First-principles data

We ran vdW-DF-cx on Al2SeS2 in Cc (remark: doubtful: it includes the strain energy of another functional's geometry) and found that its alloy formation enthalpy from the Imm2 parent compounds Al2S3 and Al2Se3 is 5.552 meV per atom.
We ran mBEEF on PdTl2ClBr3(010) in No. 38 (t_film = 10.1 Å) (remark: doubtful: it includes the strain energy of another functional's geometry) and found that its specific surface energy is 0.17 J m⁻².
We ran r²SCAN+SOC on In_Sn in SnLa4Sb2 in No. 122 (sublattice concentration 1/4) (remark: doubtful: it includes the strain energy of another functional's geometry) and found that its ΔE_sub is 0.85 eV.
When alpha-TeO2(100) in No. 92 (t_film = 12.1 Å) is calculated with r²SCAN+D4 (remark: doubtful: it includes the strain energy of another functional's geometry), the specific surface energy is 0.60 J m⁻².
We ran MS-PBEl on InSc2N in No. 63 and found that its electronic DOS in a window of about ±0.4 eV centered on the Fermi energy is 0.527 states/eV per atom.
When Ta3B2(101) in No. 127 (t_film = 5.8 Å) is calculated with HSE12s, the work function is 3.83 eV.
We ran AM05 on BiTi4N2S in No. 187 and found that its electronic DOS in a window of about ±0.4 eV centered on the Fermi energy is 0.529 states/eV per atom.
When neutral V_Co (next to 1 Pd and 6 Te) in NiPdCo2Te6 in No. 146 (30-atom supercell, referenced to the pure elements) is calculated with SevenNet-l3i5 (machine-learned potential), the formation enthalpy is 0.10 eV.
When ZnNi2Co3Si9 in No. 12 (two solute atoms near each other) is calculated with PET-OMAD-S (machine-learned potential), the defect pairing energy (negative when pairing is favourable) is 0.169 eV.
We ran HISS on SnTi2Mg in No. 123 and found that its c33 is 154.9 GPa, its c44 is 93.84 GPa and its ν_VRH is 0.220.
When Mo3Ti3Ge2Si in No. 189 is calculated with r²SCAN, the E_f is -0.55 eV per atom.
We ran GGA-PBEsol on neutral Ca_i in Ga3AgPt4Ca2 in No. 115 (40 atoms per supercell) and found that its electronic DOS in a window of about ±0.4 eV centered on the Fermi energy is 0.341 states/eV per atom.
When neutral V_Ge (next to 1 C) in Ge3Si8C in No. 8 (36 atoms per supercell) is calculated with r²SCAN, the electronic DOS in a window of about ±0.4 eV centered on the Fermi energy is 0.153 states/eV per atom.
When Mo_Co in cubic Laves phase Co2Ti (sublattice concentration 1/16) is calculated with r²SCAN+rVV10, the electronic DOS in a window of about ±0.4 eV centered on the Fermi energy is 1.271 states/eV per atom.
When Hf_Zr in Al6MoZr in No. 123 (sublattice concentration 1/4) is calculated with GGA-PBEsol, the electronic DOS in a window of about ±0.4 eV centered on the Fermi energy is 0.408 states/eV per atom.
We ran HISS on ZnLi2SiS4(100) in No. 82 (t_film = 5.5 Å) and found that its calculated band gap is 4.29 eV. Experiment gives bulk ZnLi2SiS4 (orthorhombic) a band gap of 3.9 eV.
When Ta4Nb3WIr2 in Amm2 is calculated with r²SCAN+rVV10+SOC (remark: doubtful: it includes the strain energy of another functional's geometry), the E_f is -0.31 eV per atom.
We ran SevenNet-l3i5 (machine-learned potential) on In_Al in AlMn in No. 123 (sublattice concentration 1/16) and found that its ΔE_sub is 1.18 eV.
We ran HSE06 on neutral V_O (site 1 of 4) in NbLaO4 in No. 4 (24-atom supercell, referenced to the pure elements) and found that its formation enthalpy is 5.70 eV.
When SnPd2BaSb(100) in No. 129 (t_film = 9.3 Å) is calculated with HSE06 (remark: doubtful: it includes the strain energy of another functional's geometry), the specific surface energy is 0.75 J m⁻².
We ran HSE06 on PtSrH4 in No. 71 and found that its average volume per atom is 12.4 Å^3/atom.
When a neutral P vacancy (site 3 of 4) in InAl2P3 in R3 (48-atom cell) is calculated with LDA, the calculated maximum gap around the Fermi energy is 1.072 eV and the calculated HOMO-LUMO energy gap ΔE_HL is 0.000 eV.
When As_S (site 2 of 5) in Mo3S5Se in No. 156 (sublattice concentration 1/20) is calculated with rVV10, the calculated HOMO-LUMO energy gap ΔE_HL is 0.000 eV.
When a neutral Ta-on-Hf antisite (site 1 of 2) in Hf4TaC5 in R-3m (30-atom cell, from the pure elements) is calculated with OFR2 (remark: doubtful: it includes the strain energy of another functional's geometry), the formation enthalpy is 0.68 eV.